First-principles data

Task: estimate the PBEsol+U+V (each end's U and V by linear response) result for LiCrMo<sub>2</sub>O<sub>8</sub> (C2/m) (element: Li).
Answer: average open-circuit voltage (OCV) for full lithium removal at the PBEsol+U+V level 5.23 V

Task: estimate the PBEsol+U+V (each end's U and V by linear response) result for LiV<sub>2</sub>O<sub>5</sub> (Cm) (element: Li).
Answer: average open-circuit voltage (OCV) for full lithium removal at the PBEsol+U+V level 3.98 V